DFT results

Within DFT-PBEsol, BaCoO2 (Cmme) (-1.5% biaxial strain in the (010) plane) is found to have a calculated VBM–CBM gap of 0.00 eV.

Within DFT-PBEsol, ordered In₀.₅Ga₀.₅As₀.₂₅Sb₀.₇₅ (R-3m, #166) (-2.25% [0001] uniaxial strain, lateral dimensions fixed) is found to have a calculated VBM–CBM gap of 0.00 eV.

Within vdW-DF2, delafossite YCuO₂ (R-3m, #166) ((0001)-plane biaxial strain: +1%) is found to have a calculated VBM–CBM gap of 2.91 eV. Measurements on unstrained YCuO2 (phase not stated) find an optical gap of 3.5 eV.

Within hybrid DFT (HSE06), the lead tin sulfide Pb₅Sn₂S₇ (Immm, #71) is found to have a calculated VBM–CBM gap of 0.39 eV.

TaMnSe5 (P21/m) (spins ferromagnetic) was studied in r2SCAN+rVV10, where its calculated VBM–CBM gap equals 0.00 eV.

α-SrSiO3 (C2/c) (-1.5% biaxial strain in the (010) plane, other dimensions held) was studied in DFT-PBEsol, where its calculated VBM–CBM gap equals 4.73 eV.

Y3ZrRh4 (P4/mmm) (-2% biaxial strain in the (001) plane) was studied in DFT-PBEsol, where its calculated VBM–CBM gap equals 0.00 eV.

Within HSE06+D3(BJ), TiSOCl₆ (P-1, #2) ((001)-plane biaxial strain: -3%) is found to have a calculated VBM–CBM gap of 3.59 eV.

Within LAK, InGa₆As₆Sb (R3m, #160) (under 2 GPa pressure) is found to have a calculated VBM–CBM gap of 0.45 eV.

Within DFT-PBEsol, ordered Mg₀.₁₂₅Cd₀.₅Zn₀.₃₇₅S (P3m1, #156) is found to have a calculated VBM–CBM gap of 1.24 eV.

CAl4Cl6O (R3m) was studied in mBEEF, where its calculated VBM–CBM gap equals 2.81 eV.

the sodium mercury phosphide Na₄HgP₂ (R-3m, #166) (under uniaxial strain of -1.5% in the [0001] direction) was studied in HSE06@PBE, where its calculated VBM–CBM gap equals 1.61 eV.